Relaxed structures from a DFT study of As on Ga's site at the P core of the 90° Shockley partial in GaP (F-43m)

They can include metastable forms and reference structures, such as a clean host or a free molecule. Learned potentials proposed many of the starting structures, and made any amorphous part.

The defect in the dipole's cell (AsGa287P288, charge +2), relaxed in r2SCAN:
576
Lattice="18.8726 -18.9398 0.0166 21.1277 18.9398 -0.0294 0 0 15.4207" pbc="T T T"
Ga 21.847 -15.365 0.012
P 15.075 -13.01 0.014
Ga 17.307 -12.218 0.013
P 10.562 -9.857 0.026
P 17.283 -9.852 0.008
Ga 19.514 -9.066 0.005
P 19.555 -6.702 0.003
Ga 8.27 -5.89 0.018
Ga 15.104 -5.908 0.003
Ga 28.383 -5.941 0.01
P 28.444 -3.57 0.011
P 8.182 -3.522 0.015
P 15.224 -3.544 0.001
Ga 3.659 -2.757 0.009
Ga 17.497 -2.764 0.003
P 3.319 -0.397 0.049
P 17.812 -0.413 0.004
Ga 1.056 0.409 0.004
Ga 20.048 0.409 -0.007
P 34.079 2.718 0.01
P 20.332 2.761 -0.002
P 27.088 2.776 0.002
P 13.798 2.889 -0.006
Ga 16.007 3.603 -0.004
Ga 22.575 3.568 0.003
Ga 36.306 3.566 -0.008
P 16.075 5.941 0
P 22.684 5.927 0
P 29.426 5.882 0.048
Ga 18.283 6.721 -0.006
Ga 24.923 6.712 0.011
Ga 31.678 6.69 0.008
P 18.302 9.072 -0.007
P 24.958 9.078 0.001
Ga 13.881 9.826 0.001
Ga 20.511 9.87 -0.011
Ga 27.195 9.864 0.015
P 13.851 12.18 0.021
P 20.469 12.231 -0.019
P 27.169 12.236 -0.005
Ga 22.683 13.023 -0.017
Ga 7.581 0.422 0.063
Ga 29.404 3.499 0.116
Ga 30.652 -2.849 0.167
Ga 13.405 0.592 0.203
P 31.263 -0.573 0.768
Ga 11.122 0.604 1.338
P 33.33 -0.591 1.652
P 11.767 -3.439 1.803
P 10.548 2.846 1.831
P 16.324 -16.168 1.938
Ga 18.541 -15.365 1.939
P 18.431 -13.008 1.937
P 25.043 -12.973 1.915
Ga 13.914 -12.255 1.944
Ga 20.646 -12.217 1.933
P 13.913 -9.867 1.937
P 20.618 -9.858 1.931
P 27.223 -9.851 1.913
Ga 16.159 -9.072 1.939
Ga 22.831 -9.062 1.929
Ga 29.442 -9.128 1.918
P 29.435 -6.795 1.921
P 16.202 -6.698 1.941
P 22.865 -6.705 1.927
P 9.453 -6.638 1.942
Ga 18.451 -5.917 1.934
Ga 25.08 -5.928 1.924
Ga 11.711 -5.833 1.882
P 18.577 -3.552 1.938
P 25.172 -3.567 1.922
P 4.825 -3.531 1.945
Ga 33.749 -2.916 1.917
Ga 20.828 -2.75 1.925
Ga 27.38 -2.801 1.938
Ga 14.113 -2.72 1.909
P 21.111 -0.394 1.921
P 27.681 -0.44 1.885
Ga 16.809 0.406 1.943
Ga 23.364 0.415 1.888
Ga 37.748 0.414 1.889
P 4.072 2.771 1.922
P 17.039 2.757 1.922
P 23.686 2.766 1.925
Ga 32.834 3.433 1.941
Ga 6.236 3.625 1.89
Ga 19.259 3.559 1.927
Ga 25.966 3.55 1.948
Ga 12.716 3.682 1.905
P 32.793 5.837 1.926
P 19.364 5.917 1.922
P 26.047 5.918 1.942
P 12.764 6.004 1.92
Ga 14.983 6.722 1.92
Ga 21.584 6.72 1.927
Ga 8.367 6.754 1.874
P 14.987 9.065 1.924
P 21.618 9.082 1.919
P 28.335 9.071 1.946
Ga 17.193 9.848 1.917
Ga 23.843 9.877 1.925
P 17.152 12.202 1.909
P 23.815 12.243 1.914
Ga 19.349 13.007 1.906
Ga 26.043 13.04 1.923
P 19.228 15.367 1.889
Ga 21.424 16.172 1.894
P 21.114 18.535 1.898
Ga 9.442 -9.037 1.958
Ga 31.632 -6.046 2
Ga 7.056 -2.702 1.977
P 14.588 -0.391 1.98
Ga 4.433 0.419 1.973
Ga 28.307 6.681 1.981
P 31.584 -3.709 2.115
P 6.729 -0.341 2.094
P 30.483 2.662 2.085
Ga 29.841 0.376 2.392
P 11.314 -0.362 3.567
Ga 34.292 0.386 3.732
Ga 26.119 -9.104 3.845
P 12.818 -6.639 3.84
P 28.331 -3.761 3.845
Ga 10.735 -2.669 3.779
P 24.379 -0.403 3.835
P 36.595 -0.413 3.763
Ga 1.069 0.411 3.841
Ga 26.59 0.389 3.774
P 34.048 2.735 3.849
P 13.745 2.775 3.816
P 7.287 2.891 3.836
Ga 15.96 3.547 3.842
Ga 36.297 3.551 3.83
Ga 9.478 3.68 3.779
P 16.053 5.898 3.838
P 9.468 6.009 3.796
Ga 18.265 6.696 3.845
Ga 11.675 6.756 3.844
P 11.668 9.087 3.844
P 18.293 9.052 3.837
Ga 20.502 9.859 3.843
P 20.464 12.22 3.831
P 27.22 12.289 3.848
Ga 16.055 12.962 3.843
Ga 22.675 13.014 3.837
P 22.555 15.375 3.823
Ga 18.125 16.171 3.814
P 19.649 -16.171 3.865
Ga 21.849 -15.366 3.865
P 15.069 -13.025 3.866
P 21.746 -13.013 3.861
Ga 17.302 -12.228 3.863
Ga 23.946 -12.218 3.855
P 10.562 -9.873 3.879
P 17.282 -9.864 3.862
P 23.912 -9.869 3.855
Ga 19.511 -9.074 3.859
Ga 12.796 -9.036 3.859
P 26.123 -6.766 3.85
P 19.554 -6.711 3.858
Ga 28.341 -6.081 3.851
Ga 15.086 -5.884 3.867
Ga 21.779 -5.914 3.855
Ga 8.337 -5.792 3.874
P 21.898 -3.553 3.855
P 34.843 -3.621 3.856
P 15.181 -3.509 3.876
P 8.353 -3.373 3.873
Ga 3.636 -2.767 3.86
Ga 24.123 -2.761 3.851
Ga 17.477 -2.749 3.866
P 3.309 -0.405 3.862
P 17.797 -0.397 3.906
Ga 13.529 0.411 3.9
Ga 20.058 0.408 3.871
P 27.066 2.72 3.891
P 20.339 2.762 3.854
Ga 22.584 3.566 3.853
P 22.692 5.931 3.853
P 29.425 5.856 3.932
Ga 24.932 6.726 3.863
Ga 31.679 6.668 3.865
P 24.975 9.099 3.854
Ga 13.892 9.804 3.859
Ga 27.218 9.899 3.865
P 13.875 12.14 3.882
Ga 29.397 3.465 4.01
Ga 30.449 -2.918 4.07
Ga 7.7 0.591 4.065
P 29.87 -0.614 4.658
Ga 9.977 0.599 5.202
P 27.798 -0.603 5.537
P 33.41 -0.475 5.708
Ga 37.722 0.402 5.704
P 10.521 2.84 5.688
Ga 12.725 3.596 5.744
Ga 8.371 6.746 5.739
P 19.243 15.37 5.741
P 21.119 18.541 5.732
P 16.301 -16.177 5.79
Ga 18.525 -15.376 5.792
P 18.42 -13.017 5.793
P 25.043 -12.974 5.792
Ga 13.945 -12.222 5.796
Ga 20.638 -12.226 5.79
P 20.61 -9.866 5.789
P 27.225 -9.854 5.772
P 13.929 -9.846 5.784
Ga 16.171 -9.064 5.789
Ga 22.822 -9.073 5.781
Ga 29.441 -9.116 5.793
Ga 9.441 -9.042 5.805
P 29.437 -6.78 5.796
P 16.213 -6.696 5.784
P 22.853 -6.718 5.784
P 9.451 -6.644 5.8
Ga 31.645 -6.054 5.824
Ga 25.069 -5.957 5.781
Ga 18.459 -5.916 5.786
Ga 11.708 -5.835 5.785
P 4.804 -3.553 5.782
P 18.588 -3.553 5.786
P 25.143 -3.605 5.787
P 11.758 -3.436 5.783
Ga 27.353 -2.912 5.766
Ga 20.839 -2.752 5.789
Ga 33.739 -2.838 5.773
Ga 7.028 -2.722 5.782
Ga 14.081 -2.698 5.824
P 21.135 -0.398 5.791
Ga 4.311 0.422 5.806
Ga 16.682 0.408 5.83
Ga 23.374 0.42 5.779
P 4.068 2.778 5.778
P 17.019 2.756 5.778
P 23.674 2.771 5.788
Ga 32.916 3.527 5.822
Ga 6.243 3.624 5.789
Ga 19.25 3.553 5.777
Ga 25.942 3.557 5.791
P 12.754 5.94 5.757
P 19.356 5.915 5.775
P 26.041 5.922 5.794
P 32.842 5.898 5.791
Ga 14.975 6.674 5.765
Ga 21.579 6.714 5.777
Ga 28.297 6.695 5.833
P 15.001 9.008 5.761
P 21.612 9.077 5.773
P 28.33 9.079 5.799
Ga 17.198 9.822 5.764
Ga 23.838 9.868 5.778
P 17.171 12.173 5.752
P 23.805 12.233 5.766
Ga 19.358 13.006 5.756
Ga 26.033 13.024 5.769
Ga 21.434 16.178 5.751
P 31.613 -3.711 5.912
P 6.525 -0.391 5.855
P 14.38 -0.34 5.938
P 30.681 2.684 5.954
Ga 31.266 0.379 6.277
P 9.789 -0.386 7.421
Ga 10.412 -2.694 7.628
P 24.541 -0.399 7.646
Ga 34.52 0.349 7.597
Ga 26.851 0.399 7.612
Ga 9.486 3.643 7.631
P 19.645 -16.172 7.719
Ga 21.846 -15.367 7.722
P 15.072 -13.018 7.726
P 21.751 -13.008 7.717
Ga 17.304 -12.221 7.724
Ga 23.945 -12.183 7.709
P 10.561 -9.864 7.736
P 17.282 -9.855 7.721
P 23.927 -9.835 7.709
Ga 12.803 -9.058 7.715
Ga 19.513 -9.067 7.718
Ga 26.141 -9.065 7.698
P 12.843 -6.677 7.693
P 19.556 -6.702 7.718
P 26.169 -6.713 7.708
Ga 28.387 -5.963 7.72
Ga 8.269 -5.89 7.727
Ga 15.104 -5.909 7.714
Ga 21.787 -5.909 7.716
P 34.858 -3.666 7.669
P 28.457 -3.597 7.728
P 8.18 -3.522 7.724
P 15.224 -3.545 7.712
P 21.92 -3.544 7.721
Ga 3.659 -2.758 7.72
Ga 17.497 -2.762 7.714
Ga 24.159 -2.748 7.721
P 17.811 -0.41 7.713
P 36.737 -0.428 7.664
Ga 1.056 0.407 7.716
Ga 20.048 0.41 7.699
P 27.108 2.743 7.694
P 34.076 2.698 7.733
P 7.329 2.787 7.697
P 20.33 2.763 7.707
P 13.795 2.888 7.702
Ga 16.005 3.602 7.704
Ga 22.574 3.57 7.71
Ga 36.301 3.557 7.705
P 16.072 5.94 7.704
P 22.681 5.929 7.71
P 9.46 5.976 7.661
Ga 11.673 6.713 7.685
Ga 18.28 6.721 7.703
Ga 24.922 6.711 7.719
Ga 31.677 6.681 7.719
P 11.673 9.045 7.689
P 18.299 9.072 7.701
P 24.956 9.077 7.71
Ga 13.904 9.744 7.685
Ga 20.508 9.87 7.699
Ga 27.193 9.863 7.723
P 13.904 12.067 7.677
P 20.469 12.231 7.69
P 27.167 12.235 7.704
Ga 16.072 12.926 7.674
Ga 22.682 13.024 7.694
P 22.57 15.386 7.683
Ga 18.139 16.145 7.674
P 3.319 -0.398 7.76
Ga 7.579 0.42 7.773
Ga 29.418 3.466 7.826
P 29.432 5.859 7.757
Ga 30.691 -2.937 7.925
Ga 13.403 0.592 7.911
P 31.231 -0.634 8.533
Ga 11.118 0.601 9.053
P 33.313 -0.648 9.375
P 11.765 -3.439 9.512
P 10.546 2.843 9.543
P 16.327 -16.171 9.649
Ga 18.543 -15.365 9.65
P 18.433 -13.008 9.647
P 25.04 -12.976 9.625
Ga 20.648 -12.214 9.644
P 13.914 -9.868 9.648
P 20.624 -9.855 9.642
P 27.217 -9.861 9.621
Ga 29.435 -9.155 9.631
Ga 16.159 -9.072 9.65
Ga 22.838 -9.057 9.641
P 29.445 -6.826 9.624
P 22.878 -6.699 9.641
Ga 31.687 -6.244 9.639
Ga 18.45 -5.916 9.646
Ga 25.096 -5.922 9.636
Ga 11.71 -5.833 9.591
P 18.576 -3.55 9.65
Ga 33.763 -2.979 9.607
Ga 14.11 -2.719 9.618
Ga 20.826 -2.748 9.638
P 21.125 -0.392 9.616
P 27.693 -0.434 9.625
Ga 23.387 0.416 9.57
Ga 37.753 0.411 9.606
P 4.071 2.769 9.632
P 17.035 2.764 9.634
P 23.691 2.766 9.627
Ga 25.975 3.535 9.644
Ga 6.234 3.622 9.601
Ga 19.257 3.563 9.636
Ga 12.715 3.678 9.617
P 32.794 5.836 9.638
P 19.359 5.92 9.633
P 26.052 5.907 9.641
P 12.764 5.998 9.632
Ga 8.363 6.745 9.585
Ga 14.987 6.706 9.636
Ga 21.581 6.721 9.637
P 14.994 9.041 9.639
P 21.614 9.083 9.63
Ga 17.194 9.84 9.63
Ga 23.84 9.876 9.635
P 17.158 12.193 9.624
P 23.812 12.243 9.626
Ga 19.353 13.003 9.62
Ga 26.041 13.04 9.633
P 19.24 15.362 9.608
Ga 21.431 16.171 9.61
P 21.119 18.534 9.613
Ga 13.914 -12.256 9.655
Ga 9.441 -9.036 9.665
P 16.202 -6.697 9.652
P 9.451 -6.638 9.65
P 31.676 -3.967 9.742
P 25.219 -3.562 9.656
P 4.824 -3.532 9.656
Ga 27.437 -2.786 9.653
Ga 7.055 -2.703 9.688
P 14.585 -0.389 9.689
Ga 4.433 0.418 9.684
Ga 16.807 0.412 9.652
Ga 32.833 3.431 9.659
Ga 28.31 6.676 9.684
P 28.335 9.068 9.652
P 6.729 -0.342 9.804
P 30.492 2.642 9.808
Ga 29.839 0.358 10.216
P 11.316 -0.363 11.281
Ga 34.279 0.376 11.432
P 12.818 -6.636 11.549
Ga 10.735 -2.67 11.49
P 24.35 -0.399 11.536
P 36.59 -0.415 11.475
Ga 26.543 0.418 11.487
P 13.745 2.776 11.53
P 7.286 2.89 11.547
Ga 36.299 3.551 11.539
Ga 9.478 3.678 11.491
P 9.467 6.007 11.507
P 20.462 12.219 11.549
P 22.556 15.374 11.54
Ga 18.126 16.171 11.525
P 19.655 -16.166 11.576
Ga 21.855 -15.358 11.576
P 15.072 -13.023 11.577
P 21.755 -13.002 11.572
Ga 17.305 -12.227 11.573
Ga 23.957 -12.201 11.565
P 10.562 -9.864 11.587
P 17.285 -9.861 11.572
P 23.935 -9.845 11.565
Ga 19.515 -9.072 11.569
Ga 26.147 -9.067 11.553
Ga 12.797 -9.031 11.568
P 19.558 -6.709 11.568
P 26.183 -6.71 11.558
Ga 28.421 -6.014 11.555
Ga 15.085 -5.881 11.576
Ga 21.783 -5.912 11.564
Ga 8.337 -5.792 11.583
P 21.903 -3.551 11.563
P 28.52 -3.644 11.575
P 34.845 -3.628 11.571
P 15.178 -3.507 11.585
P 8.353 -3.373 11.583
Ga 3.637 -2.768 11.574
Ga 24.128 -2.758 11.562
Ga 17.472 -2.746 11.573
As 30.68 -2.714 11.611
P 3.312 -0.406 11.574
P 17.799 -0.394 11.61
Ga 1.075 0.414 11.553
Ga 13.531 0.411 11.613
Ga 20.064 0.41 11.568
P 27.068 2.736 11.599
P 34.052 2.733 11.558
P 20.341 2.764 11.56
Ga 15.959 3.552 11.56
Ga 22.587 3.564 11.558
P 16.05 5.905 11.565
P 22.693 5.929 11.559
P 29.426 5.869 11.638
Ga 11.675 6.748 11.557
Ga 18.263 6.697 11.56
Ga 24.935 6.721 11.565
Ga 31.68 6.68 11.572
P 11.671 9.077 11.558
P 18.29 9.053 11.556
P 24.976 9.095 11.559
Ga 13.903 9.771 11.584
Ga 20.5 9.858 11.558
Ga 27.218 9.898 11.571
P 13.89 12.097 11.595
P 27.219 12.289 11.556
Ga 16.058 12.953 11.558
Ga 22.674 13.013 11.55
Ga 29.405 3.481 11.718
Ga 7.701 0.591 11.776
P 29.67 -0.518 12.573
Ga 9.979 0.599 12.915
P 27.634 -0.486 13.355
P 33.36 -0.453 13.401
Ga 37.725 0.405 13.409
P 10.522 2.842 13.4
Ga 8.372 6.751 13.449
P 21.12 18.543 13.441
P 16.305 -16.174 13.498
Ga 18.529 -15.372 13.501
P 18.424 -13.013 13.503
P 25.045 -12.969 13.503
Ga 13.955 -12.206 13.504
Ga 20.642 -12.221 13.5
P 20.617 -9.861 13.498
P 13.934 -9.834 13.493
P 27.227 -9.847 13.483
Ga 16.175 -9.058 13.497
Ga 22.83 -9.066 13.49
Ga 29.441 -9.115 13.5
Ga 9.442 -9.038 13.515
P 29.435 -6.774 13.511
P 16.214 -6.692 13.492
P 22.866 -6.711 13.49
P 9.452 -6.641 13.51
Ga 31.635 -6.059 13.507
Ga 18.459 -5.913 13.493
Ga 25.084 -5.945 13.485
Ga 11.708 -5.833 13.495
P 4.806 -3.554 13.494
P 18.582 -3.552 13.49
P 25.182 -3.596 13.478
P 11.758 -3.434 13.494
Ga 20.829 -2.751 13.49
Ga 27.385 -2.823 13.48
Ga 33.726 -2.812 13.467
Ga 7.029 -2.722 13.494
Ga 14.082 -2.696 13.535
P 21.121 -0.396 13.497
Ga 4.313 0.423 13.516
Ga 16.688 0.408 13.54
Ga 23.352 0.427 13.488
P 4.069 2.781 13.489
P 17.022 2.755 13.491
P 23.672 2.775 13.496
Ga 6.244 3.627 13.499
Ga 12.727 3.597 13.458
Ga 19.253 3.551 13.487
Ga 25.939 3.567 13.502
Ga 32.933 3.567 13.524
P 12.755 5.942 13.472
P 19.359 5.913 13.487
P 26.04 5.93 13.503
P 32.852 5.928 13.497
Ga 14.972 6.69 13.496
Ga 21.583 6.711 13.487
Ga 28.295 6.705 13.539
P 14.991 9.031 13.511
P 21.614 9.074 13.484
P 28.33 9.086 13.508
Ga 17.195 9.828 13.484
Ga 23.841 9.865 13.487
P 17.162 12.179 13.477
P 23.807 12.231 13.477
Ga 19.351 13.009 13.472
Ga 26.034 13.022 13.479
P 19.234 15.372 13.458
Ga 21.428 16.179 13.464
P 31.583 -3.7 13.561
P 6.526 -0.391 13.567
P 14.385 -0.339 13.649
P 30.696 2.764 13.668
Ga 31.227 0.47 13.99
P 9.788 -0.385 15.132
Ga 10.413 -2.693 15.339
Ga 34.515 0.373 15.272
Ga 9.488 3.65 15.342
P 19.646 -16.17 15.429
P 21.753 -13.006 15.428
Ga 23.947 -12.18 15.421
P 23.929 -9.831 15.42
Ga 12.805 -9.055 15.425
Ga 26.144 -9.058 15.411
P 12.844 -6.674 15.404
P 26.169 -6.704 15.418
Ga 21.785 -5.909 15.419
P 34.814 -3.641 15.387
P 21.91 -3.545 15.416
Ga 24.144 -2.748 15.406
P 24.471 -0.392 15.382
P 36.728 -0.418 15.364
Ga 26.733 0.449 15.366
P 7.331 2.791 15.407
P 9.464 5.984 15.37
Ga 11.676 6.725 15.396
P 11.672 9.061 15.4
Ga 16.053 12.95 15.391
P 22.57 15.386 15.393
Ga 18.113 16.155 15.381
